Simulation summary

Task: estimate the HSE06 hybrid DFT result for the point defect Ag_Mg in periclase (magnesium oxide) (charge 0, spin 1/2, about D4h symmetry, nucleus: Mg with 6 O at 2.08 to 2.10 Å, 4.22 Å from the atom with the most spin, mean of 2 alike) (remark: the isotropic part lacks core polarization).
Answer: A_iso(²⁵Mg) -2.44 MHz and anisotropic ²⁵Mg hyperfine coupling constant b (A∥ = a + 2b) -0.48 MHz